Computed values

r2SCAN run on MnNiAs [P-62m], (11-21) surface finished: E_surf = 0.99 J/m2
r²SCAN+rVV10 run on Te3S [P3_121, #152], (11-21) facet finished: E_surf = 0.30 J/m2
r2SCAN run on ordered In0.1Ga0.4Al0.5Sb0.8As0.2 [P2, #3], (321) facet finished: E_surf = 0.61 J/m2
r2SCAN run on Li2Cd3SiTe6 [P1, #1], (112) facet finished: E_surf = 0.23 J/m2
r2SCAN run on Zr3B3N [P-3m1, #164], (0001) facet finished: E_surf = 1.88 J/m2
r²SCAN+rVV10 run on ZnCo2Se4 (zinc cobalt selenide) [Fd-3m, #227], (100) facet, alternate slab termination, spin-restricted (remark: may be polar) finished: E_surf = 1.03 J/m2
r2SCAN run on CaSiN2 [Pna2_1, #33], (010) facet finished: E_surf = 1.61 J/m2
r2SCAN run on Ba3MgGeN4 [Pnna, #52], (001) facet finished: E_surf = 0.72 J/m2
r²SCAN+rVV10 run on Cs3SbTe4 [Pnma, #62], (001) facet finished: E_surf = 0.22 J/m2
r2SCAN run on intermetallic AuBe2 [P6_3/mmc, #194], (11-20) facet finished: E_surf = 1.56 J/m2
r2SCAN run on WC-type NbN [P-6m2, #187], (10-10) facet finished: E_surf = 2.88 J/m2
r²SCAN+rVV10 run on RbGe (rubidium germanide) [P-43n, #218], (100) facet finished: E_surf = 0.32 J/m2
r2SCAN run on intermetallic Fe2Pd [Fd-3m, #227], (311) facet finished: E_surf = 2.03 J/m2
r²SCAN+rVV10 run on Ba3Bi2O [Pbam], (120) surface finished: E_surf = 0.61 J/m2
r2SCAN run on ordered Nb3Sn0.25Ge0.75 [Fm-3, #202], (210) facet finished: E_surf = 2.09 J/m2
r²SCAN+rVV10 run on As2O2S [P21/c], (010) surface finished: E_surf = 0.15 J/m2
r2SCAN run on Ba2BiCdO6 (barium bismuth cadmium oxide) [R-3, #148], (01-15) facet finished: E_surf = 0.50 J/m2
r²SCAN+rVV10 run on CuCdBS3 [Cc, #9], (010) facet finished: E_surf = 0.74 J/m2
r2SCAN run on NaLaFe6Pt2Sb24 [R-3], (01-12) surface, no spin (remark: may be polar) finished: E_surf = 1.00 J/m2
r2SCAN run on In3SnO6 (indium tin oxide) [R-3, #148], (11-20) facet finished: E_surf = 0.58 J/m2
r2SCAN run on Fe2AlGe2 (iron aluminum germanide) [P-4c2, #116], (113) facet finished: E_surf = 1.09 J/m2
r2SCAN run on Nb19Ge5 [P-3], (11-20) surface finished: E_surf = 2.25 J/m2
r2SCAN run on Tl2Mg2O5 (thallium magnesium oxide) [P6_3/mmc, #194], (11-20) facet (remark: perhaps lowered by a distortion) finished: E_surf = 0.71 J/m2
r2SCAN run on Sr2Pb [Pnma], (102) surface finished: E_surf = 0.61 J/m2